Simulation summary

When Mn substituting for Mo (site 2 of 2) in MoN (space group P63/mmc) (1 in 16) is calculated with SevenNet-0 (machine-learned potential), the substitution energy is 0.2 eV. We ran r2SCAN meta-GGA on hafnium(IV) carbide (space group P63/mmc) and found that its electronic density of states near the Fermi level (within about 0.2 eV) is 0.074 states/eV per atom. We ran revPBE on O4TiW (space group Cmmm) (remark: doubtful: the average over energy may be far from the value at the Fermi level itself, and can even change the other way) and found that its electronic density of states near the Fermi level (within about 0.4 eV) is 0.546 states/eV per atom. When the (11-20) facet of Al2As2GaP (space group P3m1) (7.9 Å thick) is calculated with r2SCAN meta-GGA, the conduction band minimum below the vacuum level is 4.2 eV. When MgO5Zn4 (space group R3m) is calculated with revPBE, the B0 is 119 GPa. When Cl_S (site 1 of 5) in S5SeSn3 (space group P3m1) (1 out of 20) is calculated with PBE+D3(BJ), the substitution energy is -0.3 eV. When O8Si3Ti (space group C222) is calculated with rigid-ion Morse (force field) (remark: doubtful: it relaxed to a cell whose proportions differ from the given one's by over 8%), the enthalpy of mixing ΔH_mix from the I41/amd end members TiO2 and SiO2 is 28.65 meV per atom. When PSe5TiTl (space group C2/m) is calculated with PET-OMAD-S (machine-learned potential), the formation energy is -0.5 eV/atom. We ran DFT (PBE) on a neutral Hg vacancy (site 1 of 3) in Cd3Hg3Se2Te4 (space group P3m1) (36-atom cell, from the pure elements) (remark: doubtful) and found that its energy of formation is 1.7 eV. We ran DFT (PBEsol) on neutral Cu_i in Cd3SeTe2 (space group C2) (24-site supercell, all Δμ = 0 relative to the elemental phases) and found that its energy of formation is 1.1 eV. We ran PET-MAD-S 1.6 (machine-learned potential) on CaF8Mg3 (space group Pm-3m) and found that its mean atomic volume is 11 Å³ per atom. We ran DFT (PBEsol) on Lu_Y in Ce2O3Y (space group P-3m1) (1 out of 4) (remark: doubtful) and found that its electronic density of states near the Fermi level (within about 0.4 eV) is 1.288 states/eV per atom. When the (100) facet of AlCu (space group C2/m) (11.3 Å thick) is calculated with r2SCAN+D3(BJ), the electron work function is 4.7 eV. When In5GaAl4P4As6 (space group Pm) is calculated with r2SCAN meta-GGA, the directionally averaged hole effective mass (harmonic mean) is 0.217 m_e. When Al5As5GaSb (space group Pm) is calculated with SevenNet-l3i5 (machine-learned potential), the longitudinal wave speed cL in a polycrystal is 5.039 km s⁻¹, the polycrystalline transverse sound velocity is 2.727 km s⁻¹ and the elastic Debye temperature θD is 310.6 K. When neutral W_i in scheelite-type strontium tungsten oxide (24-site supercell, all Δμ = 0 relative to the elemental phases) is calculated with DFT (PBE) (remark: doubtful: it includes the strain energy of another functional's geometry), the energy of formation is 5.1 eV. When the (10-10) surface of SnSiGe2 (space group P63mc) (3.6 Å film, hydrogen-capped) is calculated with DFT (PBE), the computed lowest direct band-gap energy E_dir is 1.206 eV. When an ultrathin sheet of Bi2STe2 (space group R-3m) (1-layer slab) is calculated with PBEsol+D3(BJ), the E_vac − E_VBM is 5.5 eV. We ran DFT (PBE) on CWZr (space group P3m1) and found that its B0 is 219 GPa. We ran DFT (PBEsol) on the (001) facet of rocksalt zirconium(IV) carbide (space group Fm-3m) (4.7 Å thick) and found that its electronic density of states near the Fermi level (within about 0.2 eV) is 0.108 states/eV per atom. We ran optB88-vdW on the (10-10) facet of HfReSi (space group P-62m) (12.0 Å thick) and found that its electronic density of states near the Fermi level (within about 0.2 eV) is 0.478 states/eV per atom. When Ge_As in trisilver arsenide (space group P63cm) (1 out of 6) is calculated with DFT (PBEsol), the electronic density of states near the Fermi level (within about 0.4 eV) is 0.230 states/eV per atom. We ran HSE06@PBE on a sheet of SnGeSe2 (space group Pmc21) (1 layer) and found that its computed lowest direct band-gap energy E_dir is 1.701 eV. We ran DFT (PBEsol) on the (010) surface of orthorhombic PtSi (space group Pnma) (5.4 Å film) and found that its electron work function is 4.9 eV. In the lab, PtSi (Pnma) shows a work function of 4.97 eV. We ran DFT (PBEsol) on the (110) facet of C2TaZr (space group P4/mmm) (4.6 Å thick) and found that its electronic density of states near the Fermi level (within about 0.2 eV) is 0.312 states/eV per atom. We ran DFT (PBEsol) on AgCu (space group R-3m) and found that its mean atomic volume is 14 Å³ per atom. We ran optB88-vdW on MoN2Nb (space group P-6m2) and found that its electronic density of states near the Fermi level (within about 0.4 eV) is 0.414 states/eV per atom. When CsTe3YZn (space group Cmcm) is calculated with DFT (PBE), the GH is 9.53 GPa, the aggregate Young's modulus Y (VRH) is 24.25 GPa, the VRH Poisson's ratio is 0.272, the longitudinal wave speed cL in a polycrystal is 2.484 km s⁻¹, the polycrystalline transverse sound velocity is 1.391 km s⁻¹ and the elastic Debye temperature θD is 137.6 K. When the (100) facet of Cu3Ti-type Cu3Sn (6.4 Å thick) is calculated with DFT (PBEsol), the average nearest-neighbor distance is 2.597 Å, the extent of the slab's atomic coordinates along the surface normal is 4.776 Å and the smallest interatomic separation is 2.516 Å. When the (11-20) facet of CdLi4P2 (space group R-3m) (10.9 Å thick) is calculated with PET-MAD-S 1.6 (machine-learned potential), the specific surface energy is 0.6 J m⁻². We ran revPBE on the (11-20) facet of CGeSn2 (space group R3m) (7.8 Å thick) and found that its conduction band minimum below the vacuum level is 3.9 eV. When SnGeO4 (space group Cmmm) is calculated with SevenNet-0 (machine-learned potential), the mean atomic volume is 11 Å³ per atom.